Compound  Symmetry  Case  Functional  Result
TiNiGa  P-62m  -  MS-B86bl  DOS within ~0.2 eV of EF 0.557 states/eV per atom
CoPtSi4  P4/mmm  P = 9 GPa  LAK  DOS within ~0.2 eV of EF 0.211 states/eV per atom
NbCuZn2  P4/mmm  -  r2SCAN-L  DOS within ~0.2 eV of EF 0.394 states/eV per atom; Fermi velocity averaged over the Fermi surface 6.239 10⁵ m/s
Co5IrTa2  Amm2  -  rev-vdW-DF2  DOS within ~0.2 eV of EF 0.899 states/eV per atom